First-principles data

CuPt-ordered Ga2PAs (R3m), (11-20) surface, 7.8 Å film; r²SCAN; CBM depth below vacuum: 4.00 eV
In2ClBr (Amm2), sheet, 1 layer; HSE06@PBE (remark: doubtful); CBM depth below vacuum: 2.31 eV
HgZnSeTe (P3m1), (11-20) facet, 8.6 Å thick; HSE06+D3(BJ); CBM depth below vacuum: 4.09 eV
ordered Ga0.5Al0.5N (R3m), (11-20) facet, 4.7 Å thick; r²SCAN; CBM depth below vacuum: 3.74 eV
lonsdaleite (C) (P6_3/mmc), (0001) facet, film thickness: 6.2 Å, termination: H; LAK; CBM depth below vacuum: 0.63 eV
CdCl2 (R-3m), sheet, 2 layers; rev-vdW-DF2; CBM depth below vacuum: 4.50 eV
Na4H3F (P4/mmm), (110) surface, 7.2 Å film; HSE06@PBE; CBM depth below vacuum: 0.72 eV
Tl2CdGeTe4 (I-42m), (100) surface, 8.3 Å film; GGA-PBEsol; CBM depth below vacuum: 4.36 eV
NaAgO (F-43m), (1 1 0) facet, 7.9 Å thick; RPBE; CBM depth below vacuum: 3.13 eV
cristobalite-type BAsO4, (1 0 0) facet, 9.0 Å thick; GGA-PBEsol; CBM depth below vacuum: 5.35 eV
Hf3ZrS5Se3 (Pm), ultrathin sheet, thickness 1 layer; HSE06@PBE; CBM depth below vacuum: 4.79 eV
PtS2 (P-3m1), ultrathin sheet, 2L; GGA-PBE; CBM depth below vacuum: 4.74 eV